Simulation summary

Calculations on MnAu4 in I4/m, tetragonal with GGA-PBEsol yield a lattice constant a of 6.437 Å, a lattice constant c of 3.947 Å, a density of 17.11 g/cm³, a mean distance to the nearest neighbour of 2.811 Å and a shortest distance between two atoms of 2.809 Å. Experimentally, it has a = 6.45, c = 4.03 Å (D1a) and a density of 16.7 g/cm³ (ordered tetragonal).